First-principles data

| formula | symmetry | system | method | remark | result |
|---|---|---|---|---|---|
| 3C-SiC | F-43m | carbon interstitial, 3C polytype, charge 0, spin 1, about D2d symmetry, nucleus: C with 1 C at 1.37 Å and 2 Si at 1.78 Å, part of the defect and with the most spin, mean of 2 alike | r2SCAN on HSE06 geometries | in a test radical the isotropic part was over 25% off the all-electron value | carbon-13 contact hyperfine coupling 46.3 MHz; dipolar ¹³C hyperfine coupling constant T (A∥ = a_iso + 2T) 28.9 MHz |
| C | Fd-3m | Al on C's site, charge 0, spin 1/2, about C3v symmetry, nucleus: C with 4 C at 1.50 to 1.56 Å, 1.5 Å from the atom with the most spin, mean of 3 alike | PBEsol on HSE06 geometries | - | carbon-13 contact hyperfine coupling -6.11 MHz; dipolar ¹³C hyperfine coupling constant T (A∥ = a_iso + 2T) 2.80 MHz; spin density integrated over the atom's Voronoi cell 0.017 electrons |
| beta-Si3N4 | - | substitutional carbon on the nitrogen site paired with substitutional carbon on the nitrogen site, charge -1, spin 1/2, on the N site with 3 Si at a mean 1.73 Å and the N site with 3 Si at a mean 1.73 Å, about C3h symmetry, nucleus: C with 3 Si at 1.78 Å, part of the defect and with the most spin, mean of 2 alike | DD-PBE0 on HSE06 geometries | this charge is never the stable one | carbon-13 contact hyperfine coupling 71.4 MHz; dipolar ¹³C hyperfine coupling constant T (A∥ = a_iso + 2T) 39.0 MHz; spin density integrated over the atom's Voronoi cell 0.408 electrons |
| diamond cubic Si | Fd-3m | C on Si's site next to interstitial C, charge -1, spin 1/2, about C2v symmetry, nucleus: C with 1 C at 1.44 Å and 2 Si at 1.85 Å, part of the defect, 1.44 Å from the atom with the most spin | DD-PBE0 on HSE06 geometries | - | carbon-13 contact hyperfine coupling -17.0 MHz; dipolar ¹³C hyperfine coupling constant T (A∥ = a_iso + 2T) 2.09 MHz; spin density integrated over the atom's Voronoi cell 0.029 electrons |